Simulation summary

Crystal & System & Theory & Remark & σ(E$_f$) over sites, q = -1 [eV] \\
\hline
interstitial hydrogen in amorphous indium yttrium oxide (In:Y = 5:1) & Fermi level at the conduction band minimum, against ½H2 & r2SCAN & a learned potential made the glass; not checked against measurements; some of its traps are shallow in r2SCAN, and may ionise in a larger cell & 0.33 \\